Task: estimate the r2SCAN + T-matrix and Boltzmann transport result for copper incorporated on the carbon sublattice (Cu<sub>C</sub>) in 3C-SiC (space group F-43m) (q = +3, Cu relaxed off-site to a vacancy–interstitial-like geometry, no electron–phonon scattering, defect density 1e20 cm⁻³) (remark: this method missed its lab check on dopants that give free carriers; the defect's scattering is probably a little low; may not be converged in the phonon mesh).
Answer: lattice thermal conductivity at 200 K 244 W/(m K), lattice thermal conductivity at 400 K 144 W/(m K) and lattice thermal conductivity at 600 K 106 W/(m K)

Task: estimate the r2SCAN + T-matrix and Boltzmann transport result for arsenic incorporated on the phosphorus sublattice (As<sub>P</sub>) in GaP (charge q = 0, n<sub>def</sub> = 1×10²⁰ cm⁻³) (remark: this method missed its lab check).
Answer: lattice thermal conductivity at 200 K 98.6 W/(m K), lattice thermal conductivity at 400 K 50.2 W/(m K) and lattice thermal conductivity at 600 K 33.3 W/(m K)

Task: estimate the r2SCAN + T-matrix and Boltzmann transport result for lanthanum incorporated on the zinc sublattice (La<sub>Zn</sub>) in ZnO (q = +1, defect density 1×10²⁰ cm⁻³, without phonon-carrier scattering, orientational average) (remark: this method missed its lab check on dopants that give free carriers; the defect's scattering is probably a little low).
Answer: lattice thermal conductivity at 200 K 35.9 W/(m K), lattice thermal conductivity at 400 K 20.2 W/(m K) and lattice thermal conductivity at 600 K 13.8 W/(m K)

Task: estimate the r2SCAN + T-matrix and Boltzmann transport result for carbon incorporated on the beryllium sublattice (C<sub>Be</sub>) in wurtzite BeO (space group P6<sub>3</sub>mc) (q = +2, defect density 1×10²⁰ cm⁻³, without phonon-carrier scattering, orientational average) (remark: this method missed its lab check on dopants that give free carriers; the defect's scattering is probably a little low).
Answer: lattice thermal conductivity at 200 K 316 W/(m K), lattice thermal conductivity at 400 K 131 W/(m K) and lattice thermal conductivity at 600 K 90.5 W/(m K)

Task: estimate the r2SCAN + T-matrix and Boltzmann transport result for La on Ga's site in ZnInGaO4 (space group R3m) (ordered model, neutral, 1e20 defects/cm³, averaged over directions) (remark: this method missed its lab check; the real, disordered material conducts heat much less well).
Answer: lattice thermal conductivity at 200 K 28.9 W/(m K), lattice thermal conductivity at 400 K 13.5 W/(m K) and lattice thermal conductivity at 600 K 9.06 W/(m K)

Q: What does r2SCAN + T-matrix and Boltzmann transport give for the sodium interstitial (Na<sub>i</sub>) in AlN (q = +1, defect density 1×10²⁰ cm⁻³, without phonon-carrier scattering, orientational average) (remark: this method missed its lab check on dopants that give free carriers; the defect's scattering is probably a little low)?
A: The lattice thermal conductivity at 200 K is 369 W/(m K), the lattice thermal conductivity at 400 K is 155 W/(m K) and the lattice thermal conductivity at 600 K is 101 W/(m K).

Q: What does PBEsol (partly with r2SCAN force constants) + T-matrix and Boltzmann transport give for titanium incorporated on the indium sublattice (Ti<sub>In</sub>) in c-In<sub>2</sub>O<sub>3</sub> (In(C2) site, q = +1, without phonon-carrier scattering, n<sub>def</sub> = 1e20 cm⁻³) (remark: the same calculation in r2SCAN missed its lab check on dopants that give free carriers; the defect's scattering is probably a little low)?
A: The lattice thermal conductivity at 200 K is 19.9 W/(m K), the lattice thermal conductivity at 400 K is 8.80 W/(m K) and the lattice thermal conductivity at 600 K is 5.90 W/(m K).

Q: What does PBEsol (partly with r2SCAN force constants) + T-matrix and Boltzmann transport give for Cu on C's site in C (space group Fd-3m) (charge -1, 2 unpaired electrons, no free-carrier scattering, 1e20 defects/cm³) (remark: the same calculation in r2SCAN missed its lab check on dopants that give free carriers; leaves out scattering by the defect's spin or reorientation; rough, as its spin state depends on the k-points)?
A: The lattice thermal conductivity at 200 K is 619 W/(m K), the lattice thermal conductivity at 400 K is 382 W/(m K) and the lattice thermal conductivity at 600 K is 354 W/(m K).

Q: What does HSE06 (partly with r2SCAN force constants) + T-matrix and Boltzmann transport give for aluminum incorporated on the gallium sublattice (Al<sub>Ga</sub>) in GaSb (charge q = 0, n<sub>def</sub> = 1×10²⁰ cm⁻³) (remark: the same calculation in r2SCAN missed its lab check)?
A: The lattice thermal conductivity at 200 K is 56.3 W/(m K), the lattice thermal conductivity at 400 K is 26.9 W/(m K) and the lattice thermal conductivity at 600 K is 16.9 W/(m K).

Q: What does PBEsol (partly with r2SCAN force constants) + T-matrix and Boltzmann transport give for tantalum incorporated on the germanium sublattice (Ta<sub>Ge</sub>) in zinc-blende Ge<sub>0.5</sub>Si<sub>0.5</sub> (ordered model, q = -1, spin moment 2 μ<sub>B</sub>, without phonon-carrier scattering, n<sub>def</sub> = 1×10²⁰ cm⁻³) (remark: the same calculation in r2SCAN missed its lab check on dopants that give free carriers; leaves out scattering by the defect's spin or reorientation; from a small supercell, whose images affect the defect strongly; the real, disordered material conducts heat much less well)?
A: The lattice thermal conductivity at 200 K is 47.5 W/(m K), the lattice thermal conductivity at 400 K is 28.2 W/(m K) and the lattice thermal conductivity at 600 K is 21.0 W/(m K).

Task: estimate the r2SCAN + T-matrix and Boltzmann transport result for antimony incorporated on the aluminum sublattice (Sb<sub>Al</sub>) in zinc-blende AlP (space group F-43m) (q = +2, defect density 1×10²⁰ cm⁻³, without phonon-carrier scattering) (remark: this method missed its lab check on dopants that give free carriers; the defect's scattering is probably a little low).
Answer: lattice thermal conductivity at 200 K 57.8 W/(m K), lattice thermal conductivity at 400 K 34.5 W/(m K) and lattice thermal conductivity at 600 K 25.1 W/(m K)

Task: estimate the HSE06 (partly with r2SCAN force constants) + T-matrix and Boltzmann transport result for scandium incorporated on the aluminum sublattice (Sc<sub>Al</sub>) in α-Al<sub>2</sub>O<sub>3</sub> (space group R-3c) (neutral defects, 1 × 10²⁰ cm⁻³, directionally averaged) (remark: the same calculation in r2SCAN missed its lab check).
Answer: lattice thermal conductivity at 200 K 59.3 W/(m K), lattice thermal conductivity at 400 K 23.6 W/(m K) and lattice thermal conductivity at 600 K 15.4 W/(m K)

Task: estimate the HSE06 (partly with r2SCAN force constants) + T-matrix and Boltzmann transport result for Br on O's site in MgO (space group Fm-3m) (charge +1, no free-carrier scattering, 1e20 defects/cm³) (remark: the same calculation in r2SCAN missed its lab check on dopants that give free carriers; the defect's scattering is probably a little low).
Answer: lattice thermal conductivity at 200 K 56.3 W/(m K), lattice thermal conductivity at 400 K 29.8 W/(m K) and lattice thermal conductivity at 600 K 20.1 W/(m K)

Task: estimate the r2SCAN + T-matrix and Boltzmann transport result for carbon incorporated on the phosphorus sublattice (C<sub>P</sub>) in InP (q = -1, defect density 1×10²⁰ cm⁻³, without phonon-carrier scattering) (remark: this method missed its lab check on dopants that give free carriers; the defect's scattering is probably a little low).
Answer: lattice thermal conductivity at 200 K 60.6 W/(m K), lattice thermal conductivity at 400 K 30.4 W/(m K) and lattice thermal conductivity at 600 K 19.1 W/(m K)

Q: What does r2SCAN + Boltzmann transport (3- and 4-phonon and isotope scattering) give for zinc-blende BP (space group F-43m) (remark: only informally compared with measurements)?
A: The lattice thermal conductivity at 200 K is 940 W/(m K), the lattice thermal conductivity at 300 K is 473 W/(m K), the lattice thermal conductivity at 400 K is 312 W/(m K) and the lattice thermal conductivity at 600 K is 186 W/(m K).
In experiments on it, the thermal conductivity is 490 W/(m K).

Q: What does PBEsol (partly with r2SCAN force constants) + T-matrix and Boltzmann transport give for selenium incorporated on the arsenic sublattice (Se<sub>As</sub>) in InAs (q = +1, defect density 1×10²⁰ cm⁻³, without phonon-carrier scattering) (remark: the same calculation in r2SCAN missed its lab check on dopants that give free carriers; the defect's scattering is probably a little low; the host's gap nearly or wholly closes in this functional)?
A: The lattice thermal conductivity at 200 K is 28.8 W/(m K), the lattice thermal conductivity at 400 K is 12.8 W/(m K) and the lattice thermal conductivity at 600 K is 7.76 W/(m K).

Q: What does HSE06 (partly with r2SCAN force constants) + T-matrix and Boltzmann transport give for a tin substitutional (Sn<sub>Si</sub>) in Si (charge q = 0, n<sub>def</sub> = 1×10²⁰ cm⁻³) (remark: the same calculation in r2SCAN missed its lab check)?
A: The lattice thermal conductivity at 200 K is 111 W/(m K), the lattice thermal conductivity at 400 K is 62.8 W/(m K) and the lattice thermal conductivity at 600 K is 44.8 W/(m K).

Q: What does PBEsol (partly with r2SCAN force constants) + T-matrix and Boltzmann transport give for phosphorus incorporated on the arsenic sublattice (P<sub>As</sub>) in AlAs (charge q = 0, n<sub>def</sub> = 1×10²⁰ cm⁻³) (remark: the same calculation in r2SCAN missed its lab check)?
A: The lattice thermal conductivity at 200 K is 77.0 W/(m K), the lattice thermal conductivity at 400 K is 37.5 W/(m K) and the lattice thermal conductivity at 600 K is 24.0 W/(m K).

Q: What does PBEsol (partly with r2SCAN force constants) + T-matrix and Boltzmann transport give for fluorine incorporated on the nitrogen sublattice (F<sub>N</sub>) in BN (space group F-43m) (charge q = 0, n<sub>def</sub> = 1×10²⁰ cm⁻³) (remark: the same calculation in r2SCAN missed its lab check; from a small supercell, whose images affect the defect strongly; rough, as a distortion around the defect is nearly unstable)?
A: The lattice thermal conductivity at 200 K is 597 W/(m K), the lattice thermal conductivity at 400 K is 330 W/(m K) and the lattice thermal conductivity at 600 K is 270 W/(m K).

Q: What does r2SCAN + T-matrix and Boltzmann transport give for lanthanum incorporated on the gallium sublattice (La<sub>Ga</sub>) in monoclinic Ga<sub>2</sub>O<sub>3</sub> (Ga(oct) site, charge state 0, [defect] = 1 × 10²⁰ cm⁻³, directional average) (remark: this method missed its lab check)?
A: The lattice thermal conductivity at 200 K is 17.9 W/(m K), the lattice thermal conductivity at 400 K is 9.95 W/(m K) and the lattice thermal conductivity at 600 K is 7.01 W/(m K).

Task: estimate the PBEsol (partly with r2SCAN force constants) + T-matrix and Boltzmann transport result for aluminum incorporated on the indium sublattice (Al<sub>In</sub>) in InN (neutral defects, 1 × 10²⁰ cm⁻³, directionally averaged) (remark: the same calculation in r2SCAN missed its lab check; the host's gap nearly or wholly closes in this functional).
Answer: lattice thermal conductivity at 200 K 93.2 W/(m K), lattice thermal conductivity at 400 K 48.0 W/(m K) and lattice thermal conductivity at 600 K 32.5 W/(m K)

Task: estimate the HSE06 (partly with r2SCAN force constants) + T-matrix and Boltzmann transport result for sulfur incorporated on the arsenic sublattice (S<sub>As</sub>) in GaAs (q = +1, defect density 1×10²⁰ cm⁻³, without phonon-carrier scattering) (remark: the same calculation in r2SCAN missed its lab check on dopants that give free carriers; the defect's scattering is probably a little low).
Answer: lattice thermal conductivity at 200 K 59.2 W/(m K), lattice thermal conductivity at 400 K 29.1 W/(m K) and lattice thermal conductivity at 600 K 18.9 W/(m K)

Q: What does r2SCAN + Boltzmann transport (3- and 4-phonon and isotope scattering) give for beta-Si<sub>3</sub>N<sub>4</sub> (space group P6<sub>3</sub>/m) (spherical average) (remark: this method missed its lab check; this method makes the pure crystal's conductivity far too high)?
A: The lattice thermal conductivity at 200 K is 389 W/(m K), the lattice thermal conductivity at 300 K is 205 W/(m K), the lattice thermal conductivity at 400 K is 135 W/(m K) and the lattice thermal conductivity at 600 K is 79.8 W/(m K).
Experimentally, it has a thermal conductivity of 0.3 W/(cm K), or 30 W/(m K) (β, ceramic, 298 K, hot-pressed).

Q: What does PBEsol (partly with r2SCAN force constants) + T-matrix and Boltzmann transport give for molybdenum incorporated on the hafnium sublattice (Mo<sub>Hf</sub>) in baddeleyite-type HfO<sub>2</sub> (q = +2, defect density 1×10²⁰ cm⁻³, without phonon-carrier scattering, orientational average) (remark: the same calculation in r2SCAN missed its lab check on dopants that give free carriers; the defect's scattering is probably a little low; the host's anharmonic force constants fit less well than usual)?
A: The lattice thermal conductivity at 200 K is 18.3 W/(m K), the lattice thermal conductivity at 400 K is 8.81 W/(m K) and the lattice thermal conductivity at 600 K is 6.01 W/(m K).

Task: estimate the r2SCAN + T-matrix and Boltzmann transport result for chromium incorporated on the boron sublattice (Cr<sub>B</sub>) in cubic BAs (neutral defect with 3 unpaired electrons, concentration 1 × 10²⁰ cm⁻³) (remark: this method missed its lab check; leaves out scattering by the defect's spin or reorientation; rough, as an atom is too loosely held to be harmonic).
Answer: lattice thermal conductivity at 200 K 61.6 W/(m K), lattice thermal conductivity at 400 K 60.8 W/(m K) and lattice thermal conductivity at 600 K 55.7 W/(m K)

Q: What does PBEsol (partly with r2SCAN force constants) + T-matrix and Boltzmann transport give for phosphorus incorporated on the antimony sublattice (P<sub>Sb</sub>) in AlSb (charge q = 0, n<sub>def</sub> = 1×10²⁰ cm⁻³) (remark: the same calculation in r2SCAN missed its lab check)?
A: The lattice thermal conductivity at 200 K is 37.0 W/(m K), the lattice thermal conductivity at 400 K is 19.6 W/(m K) and the lattice thermal conductivity at 600 K is 13.0 W/(m K).

Q: What does r2SCAN + T-matrix and Boltzmann transport give for boron incorporated on the tin sublattice (B<sub>Sn</sub>) in cassiterite (SnO<sub>2</sub>) (orientationally averaged, 1×10²⁰ cm⁻³ defects in the -1 charge state, B displaced on relaxation into an interstitial–vacancy-like pair, without phonon–carrier scattering) (remark: this method missed its lab check on dopants that give free carriers; the defect's scattering is probably a little low)?
A: The lattice thermal conductivity at 200 K is 38.1 W/(m K), the lattice thermal conductivity at 400 K is 21.6 W/(m K) and the lattice thermal conductivity at 600 K is 15.4 W/(m K).

Q: What does PBEsol (partly with r2SCAN force constants) + T-matrix and Boltzmann transport give for Sn on Zr's site in monoclinic ZrO2 (space group P21/c) (neutral, 1e20 defects/cm³, averaged over directions) (remark: the same calculation in r2SCAN missed its lab check; the host's anharmonic force constants fit less well than usual)?
A: The lattice thermal conductivity at 200 K is 15.9 W/(m K), the lattice thermal conductivity at 400 K is 7.58 W/(m K) and the lattice thermal conductivity at 600 K is 5.24 W/(m K).

Task: estimate the r2SCAN + T-matrix and Boltzmann transport result for molybdenum incorporated on the gallium sublattice (Mo<sub>Ga</sub>) in GaN (orientation-averaged, defect charge +1, spin moment 2 μ<sub>B</sub>, concentration 1·10²⁰ cm⁻³, neglecting scattering by free electrons and holes) (remark: this method missed its lab check on dopants that give free carriers; the defect's scattering is probably a little low; leaves out scattering by the defect's spin or reorientation).
Answer: lattice thermal conductivity at 200 K 209 W/(m K), lattice thermal conductivity at 400 K 110 W/(m K) and lattice thermal conductivity at 600 K 77.3 W/(m K)

Q: What does r2SCAN + T-matrix and Boltzmann transport give for F on O's site in rutile GeO2 (space group P42/mnm) (charge +1, no free-carrier scattering, 1e20 defects/cm³, averaged over directions) (remark: this method missed its lab check on dopants that give free carriers; the defect's scattering is probably a little low)?
A: The lattice thermal conductivity at 200 K is 82.0 W/(m K), the lattice thermal conductivity at 400 K is 34.6 W/(m K) and the lattice thermal conductivity at 600 K is 22.0 W/(m K).